Calculated properties

At the DFT-r2SCAN level, the HfTiC(010) surface [Cmmm, no. 65] (slab thickness = 3.8 Å) shows a DOS within ~0.2 eV of EF of 1.104 states/eV per atom. According to PBEsol+D3(BJ), the SrCu2Sb2(100) surface [P4/nmm, no. 129] (slab thickness = 9.0 Å) has a work function φ of 4.07 eV. At the PET-MAD-S 1.6+D3(BJ) (machine-learned potential) level, a sheet of AuAlSe2 [Pmn21] (4 layers) shows a cleavage energy Ecl of 0.40 J m⁻². At the SevenNet-l3i5 (machine-learned potential) level, InGa5AsP2Sb3 [Cm, no. 8] shows a bulk modulus of 49 GPa. At the vdW-DF-cx level, Ta2Se3S2 [C2/m, no. 12] shows a volume of 21.8 Å³/atom. At the SevenNet-0 (machine-learned potential) level, the (110) surface of Co2GaSn [P4/mmm] (6.4 Å film) shows a surface formation energy of 1.04 J m⁻². According to SCAN, a 2D sheet of ordered MoS1.5Se0.5 [Cm, no. 8] (2-layer) (remark: doubtful) has an ionization energy of 5.92 eV. According to GLLB-SC, wolframite-type ScTaO4 [P2/c] has a calculated electronic band gap of 6.94 eV. According to DFT-PBEsol, the point defect Al(Sb)^{×} in AlIn3NSb3 [R3m, no. 160] (biaxially strained by +1.2% in the (0001) plane (ordered-cell indices), supercell of 32 atoms) has a mean outward relaxation of the nearest neighbours around the defect of -0.117 Å and a largest displacement of a host atom of 0.517 Å. According to r2SCAN+rVV10, TiTa2Al9 [C2/m, no. 12] has a calculated electronic band gap of 0.00 eV. At the DFT-r2SCAN level, the point defect Cl(N) (site 4 of 7) in Hf7ZrCN7 [P1, no. 1] (sublattice concentration 1/14) shows a DOS within ~0.4 eV of EF of 0.240 states/eV per atom. According to PET-OMAD-S (machine-learned potential), the LiCuClBr(11-20) surface [P3m1, no. 156] (slab thickness = 7.8 Å) has a surface formation energy of 0.10 J m⁻². According to DFT-PBEsol, a neutral Ru vacancy in MoRu [P-6m2] (under +1.2% of biaxial strain in the (0001) plane, 36-atom cell) has a mean outward relaxation of the nearest neighbours around the defect of -0.005 Å and a largest displacement of a host atom of 0.058 Å. According to DFT-PBE, Al3PAs2 [P3m1, no. 156] has a bulk modulus of 72 GPa. At the PET-OMat-S (machine-learned potential) level, a sheet of NbWS4 [Cm] (1 layer) (remark: doubtful: it includes the strain energy of another functional's geometry) shows an enthalpy of formation of -0.94 eV atom⁻¹. According to DFT-PBEsol, a neutral In vacancy in InAl3N4 [P3m1] (32-atom cell) has a mean outward relaxation of the nearest neighbours around the defect of 0.062 Å and a largest displacement of a host atom of 0.192 Å.